DFT results

Within r2SCAN meta-GGA, FePt2Cd [P4/mmm, #123] is found to have an atomic volume of 16 Å³/atom. Within r2SCAN meta-GGA, Ba3CaMg2Sn3 [P4/nmm, #129] is found to have an atomic volume of 35 Å³/atom. Within r2SCAN meta-GGA, W8MoCd [C2/m, #12] is found to have an atomic volume of 16 Å³/atom. LiAg2CeF6 [Fm-3m, #225] was studied in HSE06 hybrid DFT, where its atomic volume equals 15 Å³/atom.